Formula; Space group; System; Theory; HSE06-calculated migration energy Em of Li_i along the easiest route [eV]
HfMgN2; I41/amd; ion: Li, by: interstitial, directions: 1; a search for hops corrected in HSE06 (with a learned potential, which alone relaxed some or all structures); 0.83
CaCoGe2O6; C2/c; ion: Li, by: interstitial, directions: 1; a search for hops corrected in HSE06 (with a learned potential, which alone relaxed some or all structures); 0.692
zircon-type LuVO4; I41/amd; ion: Li, by: interstitial, directions: 1; HSE06 (on a learned potential's structures, which DFT didn't relax again where its forces were small, with any size correction from that potential's own relaxations, and in HSE06's lattice); 0.067
pyrochlore O7Ti2Y2; Fd-3m; ion: Li, by: interstitial, directions: 1; HSE06 (on a learned potential's structures, which DFT didn't relax again where its forces were small, with any size correction from that potential's own relaxations, and in HSE06's lattice); 1.76
spinel GeNi2O4; -; ion: Li, by: interstitial, directions: 1; HSE06 (on a learned potential's structures, which DFT didn't relax again where its forces were small, with any size correction from that potential's own relaxations, and in HSE06's lattice); 0.273
Mg4O5V; I4/m; ion: Li, by: interstitial, directions: 1; HSE06 (on a learned potential's structures, which DFT didn't relax again where its forces were small, with any size correction from that potential's own relaxations, and in HSE06's lattice); 1.431